Calculated properties

When a (112̄0) slab of Zr₃O (about 11 Å thick, with Hf for the outermost Zr) is calculated with DFT (PBEsol), the work function is 3.49 eV.
We ran DFT (PBEsol) on IrZrAs(1 0 0) (space group Imm2, orthorhombic) (8.3 Å film) and found that its work function is 4.40 eV.